r2SCAN+rVV10 predicts that the reaction Y-O + NH3 → Y-NH2 + H-O of one molecule with one Y-O bond in non-crystalline Y<sub>2</sub>O<sub>3</sub> (for a single typical 2.44 Å bond, target Y 6-fold coordinated by O, leaving O 4-fold by Y at 100°, 106° and 142° to the bond) (remark: a learned potential made the glass; other bonds change too; the attacked bond doesn't fully break; counted from a lower form of the glass) has a zero-point energy (ZPE) contribution to the transition state energy, referenced to the isolated molecule and the empty glass of -0.02 eV and a zero-point vibrational energy correction to the reaction energy (isolated molecule and bare glass as reactants) of 0.08 eV.
r2SCAN+rVV10 gives the reaction Si-O + H2 → Si-H + H-O of one molecule with one Si-O bond in amorphous Al2SiO5 (at one 1.62 Å bond picked as typical, with the attacked Si bonded to 5 O, and the leaving O to 1 Si and 2 Al at angles of 93° and 132° to the bond) (remark: a learned potential made the glass; other bonds change too; rough, as the saddle's unstable mode wasn't resolved; the attacked bond doesn't fully break) a zero-point energy (ZPE) contribution to the transition state energy, referenced to the isolated molecule and the empty glass of 0.21 eV.
r2SCAN+rVV10 predicts that the reaction Ge-S + NH3 → Ge-NH2 + H-S of one molecule with one Ge-S bond in non-crystalline GeS<sub>2</sub> (site selected as typical, Ge–S distance 2.22 Å, first shell of 4 S for the attacked Ge and 2 Ge for the leaving S, Ge–S–Ge = 100°) (remark: a learned potential made the glass; other bonds change too; the highest of 2 saddles) has a zero-point energy (ZPE) contribution to the transition state energy, referenced to the isolated molecule and the empty glass of 0.09 eV.
r2SCAN+rVV10 gives the reaction Si-OH + H2S → Si-SH + H2O of one molecule with one Si-OH bond in amorphous SiO2 with one OH group to six Si (modelled as Si36O75H6) (at one 1.61 Å bond picked for a low transition state, with the attacked Si bonded to 4 O, and the leaving O to 1 H and 1 Si at an angle of 119° to the bond) (remark: the glass is a bond-switching model; the highest of 2 saddles) a zero-point energy (ZPE) contribution to the transition state energy, referenced to the isolated molecule and the empty glass of 0.03 eV.
r2SCAN+rVV10 gives the etch step (*NH)SiF(CH3)2 + HF(g) + NH3(g) → *NH2 + NH3(g) + SiF2(CH3)2(g) (HF breaking the last Si-N back bond, with NH3 as the proton's relay) on α-cristobalite SiO<sub>2</sub>(101) slab terminated by 4.9 single Si–OH groups per nm² of surface (computational cell spanning 1.63 nm² in the surface plane) a zero-point correction to the barrier measured from the separated reactants of 0.20 eV and a ZPVE term in ΔE<sub>r</sub> (sep. reactants → sep. products) of 0.07 eV.
r2SCAN+rVV10 predicts that the etch step (*N)2(*NH)Si(SH) + HCl(g) → (*N)2(*NH)SiCl + H2S(g) (HCl replacing SH) on β-Si3N4(0001) with 6.0 NH2 and 6.0 NH per nm² (1.50 nm² cell) (remark: the saddle may be that of another motion) has a zero-point correction to the barrier measured from the separated reactants of 0.00 eV.
r2SCAN+rVV10 gives the reaction ZrCp(NMe2)3 → Zr(C5H5)(NMe2)2* + NMe2* (dissociative adsorption) on bare monoclinic HfO<sub>2</sub>(-111) (cell cross-section 1.31 nm² parallel to the surface) a difference in zero-point energy between the transition state and the separated reactants of 0.01 eV and a zero-point energy correction to the reaction energy from the separated reactants to the product of 0.01 eV.
r2SCAN+rVV10 predicts that the reaction Si-O + H2 → Si-H + H-O of one molecule with one Si-O bond in non-crystalline Si<sub>4</sub>O<sub>5</sub>N<sub>2</sub> (single site chosen for a low-energy TS and product: bond length 1.65 Å, Si under attack bound to 2 O and 2 N, departing O bound to 2 Si with a bond angle of 91°) (remark: a learned potential made the glass; other bonds change too) has a zero-point energy (ZPE) contribution to the transition state energy, referenced to the isolated molecule and the empty glass of 0.14 eV.